Computed values

α-Al2O3, C_O, q = +3, S = 1/2, approximately C1 symmetry
functional: DD-PBE0 on HSE06 geometries
net spin on all the Al atoms: 0.10 electrons
net spin on all the C atoms: 0.63 electrons
net spin on all the O atoms: 0.27 electrons